First-principles data

We ran HSE06 on InAlB2P4 [Pm] (remark: doubtful: it includes the strain energy of another functional's geometry) and found that its formation energy is -0.08 eV per atom. When rhombohedral Ca₂Pt₃Si [R3̄m] is calculated with MS2, the density of states within about 0.2 eV of the Fermi level is 0.458 states/eV per atom. We ran HSE06 on trigonal AcCuTeO₆ [P312] (sheared by +3.6% between the [112̄0] and [0001] axes) and found that its calculated band gap is 2.59 eV. We ran GW (G₀W₀@PBEsol) on half-Heusler ZrRhBi (keeping the ZrRhSb lattice) and found that its calculated band gap is 1.44 eV. We ran r²SCAN+rVV10 on hexagonal AgNi₂Cu₃ [P6/mmm] and found that its density of states within about 0.2 eV of the Fermi level is 0.569 states/eV per atom. When cubic Hf₂MoFe [Fm3̄m] is calculated with MACE-MPA-0 (machine-learned potential), the longitudinal speed of sound in a polycrystal is 4.776 km/s, the transverse speed of sound in a polycrystal is 2.579 km/s and the elastic Debye temperature is 333.1 K. When Ba2SnO4 [P21/m] is calculated with PBEsol, the highest zone-centre vibration of the computed cell is 654.9 cm⁻¹. We ran r2SCAN on rhombohedral Ga₃AlP₂Sb₂ [R3m] and found that its density is 4.576 g/cm³, its mean distance to the nearest neighbour is 2.459 Å, its lattice constant a is 4.110 Å, its lattice constant c is 40.31 Å and its mean distance from the P site to its 4 nearest neighbours is 2.447 Å. When rhombohedral RbTlTe [R3m] is calculated with revTPSS, the electron effective mass is 0.41 electron masses. When tetragonal Lu₂SbO₂ [I4/mmm] (keeping the La₂SbO₂ lattice) is calculated with HSE06, the density of states within about 0.2 eV of the Fermi level is 0.117 states/eV per atom. When orthorhombic MgCdZn₂S₄ [Amm2] is calculated with DD-RSH-CAM, the calculated band gap is 3.85 eV. We ran optB88-vdW on monoclinic HfZr₂Ir₆Pt₃ [C2/m] and found that its volume is 16.0 Å³ per atom. When hexagonal Y₂InN [P6₃/mmc] is calculated with HSE06 (remark: doubtful: it includes the strain energy of another functional's geometry), the formation energy is -1.15 eV per atom. When trigonal MoSiGe [P3₂12] (under an applied pressure of 6 GPa) is calculated with PBEsol, the lowest optical phonon at the zone centre (negative if imaginary) is 153.4 cm⁻¹. We ran r2SCAN on sphalerite ZnSe (biaxially strained by +2% in the (110) plane) and found that its density is 5.141 g/cm³, its mean distance to the nearest neighbour is 2.465 Å, its shortest distance from Se to its first shell of neighbours is 2.465 Å, its longest distance from Se to its first shell of neighbours is 2.484 Å and its strain normal to the (110) plane is -1.386 %. In experiments on unstrained ZnSe (F-43m), the density is 5.26 g/cm³ (300 K). When Na2Li2PtO4 [C2/m] is calculated with r2SCAN, the static dielectric constant is 7.6. We ran r²SCAN+rVV10 on orthorhombic Ti₂VAl₂ [Amm2] and found that its volume is 15.3 Å³ per atom. We ran PET-OMat-S (machine-learned potential) on tetragonal BaAu₅Zn [I4̄m2] and found that its shear modulus (Hill average) is 16.71 GPa, its Young's modulus (Hill average) is 47.07 GPa, its elastic constant C11 is 101.5 GPa, its elastic constant C12 is 90.33 GPa, its elastic constant C13 is 59.85 GPa and its elastic constant C33 is 147.4 GPa. When trigonal VMo₂ [P3̄m1] is calculated with PBEsol, the bulk modulus is 255 GPa. When tetragonal ScInAl₂N₄ [P4̄m2] is calculated with PBEsol, the bulk modulus is 168 GPa. We ran RPA@r²SCAN on NaMgTeI [P3m1] and found that its formation energy is -1.33 eV per atom. When rhombohedral LuAlO₃ [R3̄c] is calculated with PBEsol+U, the volume is 9.9 Å³ per atom. We ran PBEsol on BaO3 [Aea2] and found that its bulk modulus is 53 GPa. When trigonal Hf₃TiC₂Ge₂ [P3m1] is calculated with rev-vdW-DF2 (remark: doubtful), the density of states within about 0.2 eV of the Fermi level is 0.361 states/eV per atom.